DFT results

When a zero-bias junction of FE Hf0.5Zr0.5O2(001) (Pca2_1) with Ti-terminated TiN(111) on both sides (8 cation planes thick, ordered alloy, rock-salt TiN strained to fit the film, abrupt single-domain model, polarization counted from cubic fluorite, polarized from bottom to top, with one added O atom in the top electrode, one per 79 Å², neutral cell, planes counted from the interface that the polarization points away from) is calculated with r2SCAN+rVV10 (remark: not checked against measurements; an electrode reconstructed; the defect may be spread over several sites; the film became distorted at an interface), the out-of-plane polar cation-anion offset in cation plane 2 is 0.25 Å, the out-of-plane polar cation-anion offset in cation plane 3 is 0.26 Å, the out-of-plane polar cation-anion offset in cation plane 4 is 0.26 Å, the out-of-plane polar cation-anion offset in cation plane 5 is 0.26 Å, the out-of-plane polar cation-anion offset in cation plane 6 is 0.26 Å and the out-of-plane polar cation-anion offset in cation plane 7 is 0.18 Å.